Computed values

compound, space group, system, method, E_surf [J/m^2]
Sc2SbTe(11-20) surface, R-3m, film 4.1 angstroms in thickness, PET-MAD-S 1.6 (machine-learned potential), 0.79